DFT results

| formula | symmetry | system | theory | result | experiment |
|---|---|---|---|---|---|
| CsScSe<sub>2</sub> | R-3m | - | r2SCAN+rVV10 | density 4.85 g/cm³; energy above competing phases -28 meV/atom; cohesive energy 4.46 eV/atom | - |
| Bi<sub>16</sub>TiSn<sub>15</sub>O<sub>56</sub> | P-1 | - | r2SCAN meta-GGA | density 8.32 g/cm³; energy above competing phases 16 meV/atom; cohesive energy 4.50 eV/atom | - |
| Sc<sub>2</sub>OsSn | Fm-3m | - | r2SCAN+rVV10 | density 8.87 g/cm³; cohesive energy 5.60 eV/atom; states at Fermi level 0.309 per eV per atom | - |
| InAlTe<sub>2</sub> | I4/mcm | - | r2SCAN+rVV10 | density 5.44 g/cm³; cohesive energy 3.30 eV/atom | - |
| Mn<sub>4</sub>Fe<sub>3</sub>Al | P4/mmm | - | r2SCAN meta-GGA | density 6.63 g/cm³; energy above competing phases 86 meV/atom; cohesive energy 3.83 eV/atom; states at Fermi level 0.71 per eV per atom | - |
| YHf7Pd16Sn8 | Fm-3m | - | r2SCAN meta-GGA | density 11.62 g/cm³; energy above competing phases 50 meV/atom; cohesive energy 5.13 eV/atom; states at Fermi level 0.41 per eV per atom | - |
| Zr<sub>6</sub>NiAl<sub>2</sub> | P-62m | - | r2SCAN meta-GGA | density 6.00 g/cm³; energy above competing phases 6 meV/atom; cohesive energy 5.48 eV/atom; states at Fermi level 1.10 per eV per atom | - |
| Dy<sub>5</sub>Zn<sub>3</sub> | I4/mcm | - | r2SCAN meta-GGA | density 8.31 g/cm³; energy above competing phases 45 meV/atom; states at Fermi level 0.70 per eV per atom | - |
| ErAu<sub>2</sub> | I4/mmm | - | r2SCAN meta-GGA | density 15.36 g/cm³; energy above competing phases -78 meV/atom; states at Fermi level 0.32 per eV per atom | - |
| CaCuSn3 | I4mm | - | r2SCAN+rVV10 | density 6.19 g/cm³; energy above competing phases 87 meV/atom; cohesive energy 3.61 eV/atom; states at Fermi level 0.27 per eV per atom | - |
| ThPt2 | I4/mmm | - | r2SCAN+rVV10 | density 16.56 g/cm³; energy above competing phases -63 meV/atom; cohesive energy 7.50 eV/atom; states at Fermi level 0.29 per eV per atom | - |
| hcp cadmium metal | - | without spin polarization | r2SCAN meta-GGA | density 8.51 g/cm³; cohesive energy 1.08 eV/atom; states at Fermi level 0.22 per eV per atom | Cd (P63/mmc): density = 8.648 g/cm³ (298 K, cast); Cd (hcp, P63/mmc): cohesive energy = 1.17 eV per atom |